transition-state theory on optB88-vdW//r²SCAN+rVV10 (no better than guessing on published processes) predicts that the initial uptake of HfCl4 after the inhibitor (dimethylamino)trimethylsilane (100 Pa; a layer with a one-molecule gap in each cell wherever it stays) on bare Co(0001) versus amorphous SiO2 with 4.1 OH per nm² (precursor at 10 Pa) (remark: r2SCAN+rVV10 missed its lab check on sticking probabilities; first steps on ideal surfaces, not a film's selectivity; one patch of a glass that a learned potential made; the slab has a lower form; this approach missed its lab check on selectivity; uptake on Co(0001) may be too high; uptake on SiO2 may be too high) has a decadic logarithm of the uptake rate ratio r(Co(0001))/r(SiO₂) at 150 °C of 0.4 and a decadic logarithm of the uptake rate ratio r(Co(0001))/r(SiO₂) at 250 °C of 1.0.